First-principles data

a 5-layer stack of WSe2 in AbA CaC BcB CaC AcA stacking (sites lettered from the bottom, anions in capitals) was studied in DFT (LDA) (remark: not checked against measurements), where its spacing between the facing atomic planes of layers 1 and 2 (from the bottom) equals 3.080 Å, its spacing between the facing atomic planes of layers 2 and 3 (from the bottom) equals 3.089 Å, its spacing between the facing atomic planes of layers 3 and 4 (from the bottom) equals 3.090 Å and its spacing between the facing atomic planes of layers 4 and 5 (from the bottom) equals 3.064 Å.
Within rev-vdW-DF2, a MoS2 bilayer capped with a WS2 monolayer and stacked AbA BaB AcA from bottom to top (sites lettered from the bottom, anions in capitals, strained to a common lattice) (remark: not checked against measurements) is found to have a spacing between the facing atomic planes of layers 1 and 2 (from the bottom) of 3.041 Å and a spacing between the facing atomic planes of layers 2 and 3 (from the bottom) of 3.039 Å.
4-layer MoS2 with AbA BcB AbA BaB stacking (sites lettered from the bottom, anions in capitals) was studied in rev-vdW-DF2 (remark: not checked against measurements), where its spacing between the facing atomic planes of layers 1 and 2 (from the bottom) equals 3.018 Å, its spacing between the facing atomic planes of layers 2 and 3 (from the bottom) equals 3.017 Å and its spacing between the facing atomic planes of layers 3 and 4 (from the bottom) equals 3.041 Å.
Within rev-vdW-DF2, a 3-layer stack of GaS in AbbA CaaC AbbA stacking (sites lettered from the bottom, anions in capitals) (remark: not checked against measurements) is found to have a spacing between the facing atomic planes of layers 1 and 2 (from the bottom) of 3.130 Å and a spacing between the facing atomic planes of layers 2 and 3 (from the bottom) of 3.130 Å.
a 5-layer stack of WS2 in AbA BcB AbA BaB CbC stacking (sites lettered from the bottom, anions in capitals) was studied in DFT (LDA) (remark: not checked against measurements), where its spacing between the facing atomic planes of layers 1 and 2 (from the bottom) equals 2.937 Å, its spacing between the facing atomic planes of layers 2 and 3 (from the bottom) equals 2.945 Å, its spacing between the facing atomic planes of layers 3 and 4 (from the bottom) equals 2.945 Å and its spacing between the facing atomic planes of layers 4 and 5 (from the bottom) equals 2.938 Å.
6L-MoSe2 in the AbA–BcB–CaC–AbA–BcB–CaC stacking configuration (sites lettered from the bottom, anions in capitals) was studied in rev-vdW-DF2 (remark: not checked against measurements), where its spacing between the facing atomic planes of layers 1 and 2 (from the bottom) equals 3.153 Å, its spacing between the facing atomic planes of layers 2 and 3 (from the bottom) equals 3.155 Å, its spacing between the facing atomic planes of layers 3 and 4 (from the bottom) equals 3.156 Å, its spacing between the facing atomic planes of layers 4 and 5 (from the bottom) equals 3.155 Å and its spacing between the facing atomic planes of layers 5 and 6 (from the bottom) equals 3.154 Å.
Within rev-vdW-DF2, a stack of α-In2Se3 (fourfold side down), α-In2Se3 (fourfold side down) and α-In2Se3 (fourfold side up) (bottom to top) in AbBcA BcCaB CbAaC stacking (sites lettered from the bottom, anions in capitals) (remark: not checked against measurements; rough, as the gap is nearly or fully closed) is found to have a spacing between the facing atomic planes of layers 1 and 2 (from the bottom) of 2.908 Å and a spacing between the facing atomic planes of layers 2 and 3 (from the bottom) of 2.913 Å.
a MoSe2 bilayer capped with a WSe2 monolayer and stacked AbA CaC AcA from bottom to top (sites lettered from the bottom, anions in capitals, strained to a common lattice) was studied in DFT (LDA) (remark: not checked against measurements), where its spacing between the facing atomic planes of layers 1 and 2 (from the bottom) equals 3.044 Å and its spacing between the facing atomic planes of layers 2 and 3 (from the bottom) equals 3.057 Å.
a 5-layer stack of BN in Ab Bc Ca Ab Bc stacking (sites lettered from the bottom, anions in capitals) was studied in optB86b-vdW (remark: not checked against measurements), where its spacing between the facing atomic planes of layers 1 and 2 (from the bottom) equals 3.258 Å, its spacing between the facing atomic planes of layers 2 and 3 (from the bottom) equals 3.250 Å, its spacing between the facing atomic planes of layers 3 and 4 (from the bottom) equals 3.250 Å and its spacing between the facing atomic planes of layers 4 and 5 (from the bottom) equals 3.258 Å.
a 3-layer stack of WSi2N4 in AbBcBbA BcCaCcB CaAbAaC stacking (sites lettered from the bottom, anions in capitals) was studied in r2SCAN+rVV10, where its spacing between the facing atomic planes of layers 1 and 2 (from the bottom) equals 2.993 Å and its spacing between the facing atomic planes of layers 2 and 3 (from the bottom) equals 2.993 Å.
Within DFT (LDA), a 4-layer stack of InSe in AbbA BaaB AccA CaaC stacking (sites lettered from the bottom, anions in capitals) (remark: not checked against measurements) is found to have a spacing between the facing atomic planes of layers 1 and 2 (from the bottom) of 2.948 Å, a spacing between the facing atomic planes of layers 2 and 3 (from the bottom) of 2.863 Å and a spacing between the facing atomic planes of layers 3 and 4 (from the bottom) of 2.947 Å.
3-ML H-MoTe2 with AbA/CaC/AbA interlayer registry (sites lettered from the bottom, anions in capitals) was studied in r2SCAN+rVV10, where its spacing between the facing atomic planes of layers 1 and 2 (from the bottom) equals 3.568 Å and its spacing between the facing atomic planes of layers 2 and 3 (from the bottom) equals 3.568 Å.
Within rev-vdW-DF2, a stack of α-In2Se3-type In2S3 (fourfold side down), α-In2Se3-type In2S3 (fourfold side down) and α-In2Se3-type In2S3 (fourfold side up) (bottom to top) in AbBcA BaAcB AcBbA stacking (sites lettered from the bottom, anions in capitals) (remark: not checked against measurements; rough, as the gap is nearly or fully closed) is found to have a spacing between the facing atomic planes of layers 1 and 2 (from the bottom) of 2.927 Å and a spacing between the facing atomic planes of layers 2 and 3 (from the bottom) of 2.810 Å.